First-principles data

formula & symmetry & system & functional & remark & result \\
\hline
ordered W$_{0.5}$Mo$_{0.5}$O$_3$ & - & free-standing 2D crystal, isotropic in-plane strain of +1.6% & LDA+SOC & doubtful & ionization potential 8.56 eV \\
Pb2AlTaO6 & P4/mmm & - & LDA (VWN) & - & harmonic mean of the directional hole effective masses 0.461 mₑ \\
ScPb$_2$TaO$_6$ & P2$_1$/c & - & DFT (LDA) & - & calculated lowest direct bandgap 2.490 eV \\
hcp Cu & P63/mmc & +1.5% biaxial strain in the (0001) plane & ADP (force field) & - & ΔE vs. the undeformed cell 4.139 meV/atom; average in-plane stress (σ$_{xx}$ + σ$_{yy}$)/2 (tensile > 0) 3.662 GPa \\
Ag2CuInS4 & Aem2 & - & vdW-DF-cx & doubtful: it includes the strain energy of another functional's geometry & energy relative to the I-4 ordering 5.181 meV/atom \\
C$_3$H$_{12}$AlN & R3m & (11-20) biaxial strain, ε = +2.4% & rVV10 & - & conduction-band effective mass 1.61 mₑ \\
BaZn$_2$ & Imma & - & SOGGA & - & density of states within about 0.4 eV of the Fermi energy 0.659 states/eV per atom \\
Pt$_3$Ni & P4/mmm & - & DFT-r2SCAN & - & average volume per atom 14.3 Å3/atom \\
AgGaS$_2$ & P3m1 & uniaxial strain ε = -3% along [11-20] & DFT-PBEsol & - & ΔE vs. the undeformed cell 4.486 meV/atom; uniaxial tensile stress (negative in compression) -2.702 GPa \\
Cu$_3$NbSeTe$_3$ & R3m & - & DD-RSH-CAM & - & calculated E$_g$ 1.51 eV \\
SnCd$_3$Se$_4$ & I4/mmm & (001) biaxial strain, ε = -2% & SOGGA11 & - & average volume per atom 22.9 Å3/atom \\
Ca$_2$CdO$_3$ & C2/c & - & DFT-r2SCAN & - & energy relative to the Immm ordering 0.200 meV/atom \\
SrFe$_2$O$_6$ & P6$_3$/mcm & - & r2SCANh & not the ground state & maximum atom-resolved spin moment 2.659 μ_B \\
Na$_2$MnF$_6$ & P-31m & ferromagnetic (0001) planes stacked antiferromagnetically & GW (G0W0 from r2SCAN) & - & calculated E$_g$ 7.36 eV \\
W2Ru3Ni & Cm & - & r2SCAN+SOC & - & density of states within about 0.2 eV of the Fermi energy 1.018 states/eV per atom \\
CsKRhF6 & P3m1 & +3% shear strain between [0001] and [1-100] & DFT-PBEsol & - & density of states within about 0.2 eV of the Fermi energy 0.862 states/eV per atom; spin polarization P close to the Fermi level -98.75 %; maximum atom-resolved spin moment 0.531 μ_B; ΔE vs. the undeformed cell 0.382 meV/atom; shearing stress (τ) 0.226 GPa \\